Simulation summary

Pb2Mg2S3Se (R-3m) was studied in GGA-PBEsol (remark: without LO-TO splitting), where its ω$_{max}$(Γ) equals 320 cm-1.
PtAu$_2$Zn (P4/mmm, #123) was studied in MACE-MPA-0 (machine-learned potential) (remark: without LO-TO splitting), where its ω$_{max}$(Γ) equals 152 cm-1.
Ti$_3$PtN (Pm$\bar{3}$m, #221) (at the lattice parameters of Cr$_3$PtN) was studied in MACE-MPA-0 (machine-learned potential) (remark: without LO-TO splitting), where its ω$_{max}$(Γ) equals 800 cm-1.
Within r²SCAN, Cs2KNa3F6 (C2) (remark: without LO-TO splitting) is found to have an ω$_{max}$(Γ) of 355 cm-1.
ordered CdSnS$_{0.5}$Se$_{1.5}$ (Pmm2, #25) (at the lattice parameters of Pb$_2$Sn$_2$SSe$_3$) was studied in MACE-MPA-0 (machine-learned potential) (remark: without LO-TO splitting), where its ω$_{max}$(Γ) equals 205 cm-1.
Within r2SCAN+rVV10, TlGaSSe (C2/m, #12) (under uniaxial strain of +3% in the [100] direction, other dimensions fixed) (remark: without LO-TO splitting) is found to have an ω$_{max}$(Γ) of 294 cm-1.
Within optB88-vdW, chalcopyrite CuGaSe2 (I-42d) (+1% biaxial strain in the (100) plane) (remark: without LO-TO splitting) is found to have an ω$_{max}$(Γ) of 231 cm-1. In the lab, unstrained CuGaSe2 (chalcopyrite, I-42d) shows a highest zone-centre phonon of 273 cm⁻¹ (single crystal, E mode, Raman).
Within r²SCAN, zincblende magnesium telluride (remark: without LO-TO splitting) is found to have an ω$_{max}$(Γ) of 238 cm-1. Measurements on MgTe (phase not stated) find a zone-centre TO phonon of 235 cm⁻¹ (300 K, Raman spectroscopy).
HfCrSi2C4 (P3m1) (on the lattice of HfMoSi2C4) was studied in SevenNet-0 (machine-learned potential) (remark: without LO-TO splitting), where its ω$_{max}$(Γ) equals 760 cm-1.
Within r²SCAN, HfCoZn (Cmcm, #63) (+1.5% axial strain in the [100] direction) (remark: without LO-TO splitting) is found to have an ω$_{max}$(Γ) of 263 cm-1.
SrPdSi$_3$ (I4mm, #107) was studied in HSE (remark: without LO-TO splitting), where its ω$_{max}$(Γ) equals 366 cm-1.
KRhSSe (R3m, #160) was studied in N12 (remark: without LO-TO splitting), where its ω$_{max}$(Γ) equals 300 cm-1.